Calculated properties

compound & symmetry & system & theory & computed band-gap energy [eV] & expt. \\
\hline
HgSnSeTe & P63mc & at 1.5 GPa & rev-vdW-DF2 & 0.00 & - \\
Mn$_2$Ge & P6$_3$/mmc & uniaxial strain ∥ [0001]: -3% & r2SCAN & 0.00 & - \\
In$_2$Hg$_2$MgSr & P$\bar{3}$m1 & constrained to the SrMgAg$_2$In$_2$ lattice & HSE06 & 0.00 & - \\
C8H4N2O2 & P21/c & - & HSE06+D3 & 4.16 & - \\
NbMo & C2/m & - & r2SCAN & 0.00 & - \\
Ga$_2$AuRh$_4$Fe & P4/mmm & - & AM05 & 0.00 & - \\
In$_3$Pd$_4$ & R$\bar{3}$ & - & HSE12s & 0.00 & - \\
SiGe & P$\bar{6}$m2 & +1.5% isotropic strain within the (10$\bar{1}$0) plane & HSE06 & 0.94 & Si0.5Ge0.5 (alloy, amorphous): optical gap = 1.45 eV (film, hydrogenated a-Si,Ge:H, about 50 at.% Ge, glow discharge, Tauc plot) \\
BiPd$_5$ & Cmme & - & r2SCAN+SOC & 0.00 & - \\
NbHfF$_6$ & Fm$\bar{3}$m & -1% isotropic strain within the (111) plane & LDA & 0.00 & - \\
Sn$_2$Te$_3$ & R$\bar{3}$m & - & HSE06 & 0.00 & - \\
MgVF6 & Cm & - & r2SCAN & 0.65 & - \\
AlAgMo2O8 & P-3m1 & on the lattice of ScAgMo2O8 & PBEsol & 2.95 & - \\
Sn$_8$GePb$_7$ & P$\bar{4}$ & - & HSE06 & 0.00 & - \\
tetrataenite (NiFe) & - & uniaxial strain ∥ [001]: -2.4% & PBEsol+DMFT & 0.00 & - \\
RbPbCl$_3$ (rubidium lead trichloride) & I4/mcm & - & HSE06 & 3.16 & - \\
C3H5N3O8 & Cmc21 & - & HISS & 6.32 & - \\
C$_4$H$_{12}$I$_4$N$_2$ & P$\bar{1}$ & 6 GPa & GLLB-SC & 2.76 & - \\
PbCdTe2 & C2/m & - & PBEsol & 0.00 & - \\
Mg3TaAu4 & P4/mmm & - & OFR2 & 0.00 & - \\
double perovskite Sr2AlTaO6 & Fm-3m & +1% uniaxial strain along [110] & TPSSh & 4.54 & - \\
Sn$_3$CdO$_4$ & I4mm & 4 GPa & LDA & 0.31 & - \\
Mg2Ge3ZnS6 & P2/m & on the lattice of Mg2Cd3ZnS6 & HSEsol & 0.00 & - \\
InZnRh$_4$Sc$_2$ & R$\bar{3}$m & - & HSEsol & 0.00 & - \\
In$_2$ZnLi & R$\bar{3}$m & - & HSE06 & 0.00 & - \\
anti-CdI2-type dititanium monoxide & P$\bar{3}$m1 & uniaxial strain ∥ [1$\bar{1}$00]: -3% & PBEsol+DMFT & 0.00 & - \\
Sc2Rh4Pd2B & I4/mmm & - & HSE06 & 0.00 & - \\
AuSbTe & C2/m & - & HSE06 & 0.00 & - \\
AgCuSbO$_3$ & Pc & constrained to the CuAgBiO$_3$ lattice & HSE12s+SOC & 2.26 & - \\
CrPt2Ni & I-4m2 & - & PBEsol+DMFT & 0.00 & - \\
Al$_5$Sb$_3$As$_2$ & C2 & - & DD-RSH-CAM & 1.75 & - \\
MoNb$_2$O$_8$ & Cmm2 & constrained to the V$_2$MoO$_8$ lattice & PBEsol & 1.41 & - \\